Computed values

vdW-DF-cx predicts that lead incorporated on the silver sublattice in AgNCO [P21/m] (1/8 substitution) (remark: doubtful: it includes the strain energy of another functional's geometry) has a substitution energy of 0.30 eV.

r2SCAN gives the (010) surface of CaAg3Ga3 [P21/m] (8.7 Å film) a surface energy of 0.81 J/m2.

HISS predicts that a freestanding sheet of AgBSe2 has a calculated widest gap near the Fermi level of 2.884 eV and a calculated gap between filled and empty levels of 2.884 eV.

AM05 gives Ge2Si2C (100) [Imm2] (film thickness 5.4 Å) (remark: doubtful: the cells may differ in a second way, such as a distortion that only some of them made, so their differences needn't come from the stated change) a density of states within about 0.2 eV of the Fermi level of 0.341 states/eV per atom.

HSE06 gives LaBiO4 [I41/a] a volume of 14.9 Å³/atom.

r2SCAN gives arsenic incorporated on the selenium sublattice in Cd2MgSSe2 [Imm2] (1/10 substitution) a net spin moment of the cell of 1 μB and a largest spin moment on one atom of 0.358 μB.

PBEsol gives the (10-10) surface of ScGaO3 [P63/mmc] (8.6 Å film) a surface energy of 0.91 J/m2.

r2SCAN gives chromium incorporated on the platinum sublattice in Pt3V [Pm-3m] (1/24 substitution) a lattice constant a of 3.898 Å, a mean distance from the doped site to its 12 nearest neighbours of 2.743 Å and a change in volume per atom of -0.032 %.

PET-MAD-S 1.6 (machine-learned potential) gives AlZr4C2Sb [P-6m2] a lowest optical phonon at the zone centre (negative if imaginary) of 72.50 cm⁻¹.

r2SCAN+rVV10 predicts that MnGeCl4 [C2/m] (remark: doubtful) has a mean electron effective mass of 1.87 m_e.

PBEsol gives Cu3Ba2O5 (100) [Cmmm] (film thickness 4.0 Å) a work function of 4.11 eV.

r2SCAN gives Pt2Ta3ZrGe4 [Cm] an elastic Debye temperature of 247.3 K.

OFR2 predicts that sodium incorporated on the platinum sublattice in Al3Pt2 [P-3m1] (1/18 substitution) has a density of states within about 0.4 eV of the Fermi level of 0.200 states/eV per atom.

r2SCAN predicts that NiFeCaAs2 (100) [I-4m2] (film thickness 6.0 Å) (remark: not the ground state) has a calculated band gap of 0.00 eV.

MACE-MPA-0 (machine-learned potential) gives Ga substituting for Al (site 1 of 3) in Pt2NiAl3 [R3m] (1 in 12) a substitution energy of 0.45 eV.

PBEsol+U predicts that cobalt incorporated on the lithium sublattice in ilmenite-type lithium metaniobate [R-3] (12.5% Co substitution) has a net spin moment of the cell of 2 μB and a largest spin moment on one atom of 2.192 μB.

PBEsol predicts that Mn3Zr3Ge2Si (10-10) [P-62m] (film thickness 17.0 Å) has a net magnetic moment of 0.68 μB/atom.

PBEsol predicts that InLaOSe2 (110) [Aem2] (film thickness 5.3 Å) has a surface energy of 0.56 J/m2.

rMS-RPBEl gives Mo3Nb3CN5 [P3m1] a density of states within about 0.4 eV of the Fermi level of 0.447 states/eV per atom.

rVV10 gives a neutral W vacancy in NbWS4 [P1] (36-atom cell) a density of states within about 0.4 eV of the Fermi level of 0.557 states/eV per atom.

r2SCAN predicts that a neutral vacant magnesium site in AgPdPtMg [Pmmm] (cell size N_atoms = 32) has a density of states within about 0.4 eV of the Fermi level of 0.433 states/eV per atom.

PBEsol gives a neutral Zr vacancy (site 1 of 3) in Hf4Zr3C2N5 [P1] (42-atom cell, from the pure elements) (remark: doubtful) a formation energy of 3.35 eV.

optB86b-vdW predicts that a neutral Cu interstitial in CrAs2 [Pnn2] (36-atom cell) (remark: doubtful) has a net spin moment of the cell of 0.474 μB and a largest spin moment on one atom of 2.109 μB.

r2SCAN-L predicts that Ti2WHfC4 [R-3m] has a density of states within about 0.4 eV of the Fermi level of 0.274 states/eV per atom.

PBEsol gives SnGe2 [I41/amd] a volume of 26.7 Å³/atom.

rVV10 gives Bi2CaS4 [R-3m] (remark: without LO-TO splitting) a highest zone-center phonon frequency of 264 cm-1.

PBEsol gives a (0001) slab of BeO (beryllium monoxide) [P63/m] (film thickness 6.9 Å) a surface energy of 1.30 J/m2.

HSE06 gives a (100) film of FePtNi (about 8 Å thick (on the ordered crystal's own axes), with Co for the outermost Fe) a work function of 4.61 eV.

rev-vdW-DF2 gives a neutral Ru vacancy in RuRh3Al4 [Pmmm] (32-atom cell, from the pure elements) (remark: doubtful: it includes the strain energy of another functional's geometry) a formation energy of 1.92 eV.

rVV10 predicts that a freestanding sheet of Zr3HfSe8 [R-3m] (1 monolayer) has a mean electron effective mass of 0.35 m_e.

r2SCAN predicts that K2NaLi3Ni2O4 [C222] has a volume of 13.6 Å³/atom.

PET-MAD-S 1.6 (machine-learned potential) gives Bi3Hf4Sb5 [Fmm2] a transverse speed of sound in a polycrystal of 1.786 km/s and an elastic Debye temperature of 203.3 K.